Simulation summary

| Compound | Space group | Case | Functional | Remark | ΔEf [eV] |
|---|---|---|---|---|---|
| Ag2CdI4 | I-42m | neutral Ag vacancy, 35-atom cell, from the pure elements | vdW-DF2 | doubtful: it includes the strain energy of another functional's geometry | 0.8 |
| TiNb15 | Pm-3m | neutral Nb vacancy (site 2 of 4), 32-atom cell, Nb-rich | PET-MAD-S 1.6 (machine-learned potential) | - | 2.7 |
| Ir₂RhCo₄Ni | P4/mmm | neutral Rh-on-Ni antisite defect, 32-atom cell, from the pure elements | DFT-r2SCAN | doubtful | 0.2 |
| Zn₆Se₅Te | Cm | neutral missing Se atom (site 1 of 5), 36-atom cell, from the pure elements | DFT (LDA) | doubtful: it includes the strain energy of another functional's geometry | 3.8 |
| ZrWMoS₆ | - | neutral missing S atom (next to 2 Mo and 1 W) in a sheet, 27-atom cell, from the pure elements | mBEEF | doubtful: it includes the strain energy of another functional's geometry | 2.9 |
| CrFe₂Pt₉ | P4/mmm | neutral Cr-on-Fe antisite defect, 48-atom cell, from the pure elements | DFT-PBEsol | not the ground state | -0.2 |
| Hf₄BC₃ | Pm-3m | neutral missing Hf atom (next to 6 C), 32-atom cell, from the pure elements | PET-OMat-S (machine-learned potential) | - | 9.0 |
| YSc₅InN₇ | R3m | neutral missing N atom (site 2 of 7), 42-atom cell, from the pure elements | DFT-r2SCAN | - | 4.1 |
| In₆GaP₄As₃ | P1 | neutral Ga-on-P antisite defect (site 1 of 4), 28-atom cell, from the pure elements | DFT-PBEsol | - | 2.0 |
| NiSn₂ | Fm-3m | neutral Sn-on-Ni antisite defect, 24-atom cell, Sn-rich | DFT-PBEsol | doubtful | 2.1 |
| Sc₄Zn₃Al | R-3m | neutral Sc-on-Zn antisite defect (site 1 of 2), 32-atom cell, from the pure elements | DFT-r2SCAN | - | 2.0 |
| Sn₅Ge₃Si₆ | P1 | neutral Ge-on-Si antisite defect (next to 1 Ge and 3 Sn), 28-atom cell, from the pure elements | DFT-HSE06 | doubtful: it includes the strain energy of another functional's geometry | -0.1 |
| MgLa₂Zn₃In₄ | P-4m2 | neutral missing In atom (site 1 of 3), 30-atom cell, from the pure elements | PET-OMat-S (machine-learned potential) | - | 1.4 |
| Ga₆AlAs₇ | R3 | neutral missing As atom (site 3 of 3), 42-atom cell, from the pure elements | DFT-PBEsol | - | 3.3 |
| TiNi₇ | Fm-3m | neutral missing Ni atom (next to 10 Ni and 2 Ti), 32-atom cell, Ti-rich | MACE-MPA-0 (machine-learned potential) | - | 1.4 |
| CaMg₆La | P-6m2 | neutral Mg-on-La antisite defect, 48-atom cell, from the pure elements | DFT-HSE06 | doubtful: it includes the strain energy of another functional's geometry | 0.7 |
| Ta₄Nb₂C₃ | P31m | neutral missing Ta atom (site 1 of 2), 27-atom cell, from the pure elements | DFT-r2SCAN | - | 5.5 |
| pyrite-type FeF₂ | - | neutral missing Fe atom, 24-atom cell, F-rich | DFT-PBEsol | - | -6.7 |
| TaVMo₆ | P4/mmm | neutral vanadium-on-Mo antisite defect (site 1 of 3), 32-atom cell, from the pure elements | r2SCAN+SOC | - | -0.1 |
| Sr₂RhNi₃Sb₄ | P-4m2 | neutral missing Ni atom (4-fold site), 30-atom cell, from the pure elements | DFT-r2SCAN | - | 0.2 |
| Y3AgIn3Ge2 | P31m | neutral Ag interstitial, 27-atom cell, from the pure elements | DFT-HSE06 | doubtful: it includes the strain energy of another functional's geometry | 2.9 |
| Sc3ZrO | Pm-3m | neutral Sc interstitial, 35-atom cell, from the pure elements | MACE-MPA-0 (machine-learned potential) | - | 3.4 |
| MoRh₂Al | P4/mmm | neutral O in an interstitial position, 32-atom cell, from the pure elements | DFT-r2SCAN | - | 0.7 |
| WMo₃Se₆Te₂ | Pm | neutral missing Se atom (site 4 of 6), 24-atom cell, from the pure elements | rVV10 | - | 3.0 |
| MgPdCuO4 | Imma | neutral Mg-on-Pd antisite, 28-atom cell, from the pure elements | vdW-DF | doubtful: it includes the strain energy of another functional's geometry | -5.0 |
| K₃Au₃As₂ | R-3m | neutral missing K atom (18-fold site), 32-atom cell, from the pure elements | DFT (LDA) | doubtful: it includes the strain energy of another functional's geometry | 2.0 |
| Ca₂PtPd₃Al₄ | P-4m2 | neutral Pd-on-Pt antisite defect, 40-atom cell, from the pure elements | DFT (LDA) | doubtful: it includes the strain energy of another functional's geometry | 0.5 |
| Sc₂IrBiO₈ | Cmmm | neutral missing O atom (next to 1 Bi, 1 Ir and 1 Sc), 24-atom cell, from the pure elements | optB88-vdW | not the ground state; doubtful: it includes the strain energy of another functional's geometry | 2.5 |
| Mo₂Ru₃Si₃Ge₂ | P2/m | neutral missing Si atom (next to 2 Ge, 4 Mo, 4 Ru and 4 Si), 30-atom cell, from the pure elements | r2SCAN+SOC | doubtful: it includes the strain energy of another functional's geometry | 1.7 |
| Ta₂RuNiSi₂ | R3m | neutral interstitial Si, 24-atom cell, from the pure elements | DFT-PBEsol | doubtful: a label or description may not fit the structure that was computed | 1.3 |
| Ir₆CoNi | C2/m | neutral missing Ir atom (next to 3 Co, 8 Ir and 1 Ni), 32-atom cell, from the pure elements | r2SCAN+rVV10 | doubtful: it includes the strain energy of another functional's geometry | 2.3 |
| Nb₄Ru₅Ir | P-1 | neutral missing Nb atom (9-fold site), 30-atom cell, from the pure elements | BEEF-vdW | doubtful: it includes the strain energy of another functional's geometry | 2.8 |